Calculated properties

formula, space group, functional, θD^el [K]
Nb2Ti2CN3, P2/m, PBEsol, 734.8